First-principles data

| crystal | symmetry | case | functional | remark | result |
|---|---|---|---|---|---|
| NaLi2BiBr6 | R3 | neutral Bi-on-Li antisite (site 1 of 2), 40-atom cell | DFT-r2SCAN | - | mean outward shift of the defect site's first shell of neighbours 0.236 Å; largest shift of a host atom 1.065 Å |
| As3 Ga1 In7 P5 | P3m1, trigonal | V$_\text{In}^{×}$ center (site 2 of 7), 48 atoms per supercell, pure elements as reference | DFT-PBEsol | doubtful | formation energy 3.0 eV |
| YGe3 | Cmcm | (100) surface, 4.0 Å film | DFT-HSE06 | doubtful | work function 4.1 eV |
| V9 W1(010) | P2$_1$/m, monoclinic | 4.2 Å thick | SOGGA | doubtful: it includes the strain energy of another functional's geometry | surface energy 2.9 J/m2 |